Computed values

In₃AuAs₄ [I4̄2m] by MS-PBEl -> calculated band gap 0.00 eV
CaMgPH [R3̄m], ε_biax = -1% in the (112̄0) plane by HSE -> lattice constant c 28.87 Å, density 2.189 g/cm³, mean distance to the nearest neighbour 2.250 Å, shortest distance from P to its first shell of neighbours 2.505 Å, longest distance from P to its first shell of neighbours 2.514 Å, strain normal to the (11-20) plane 0.553 %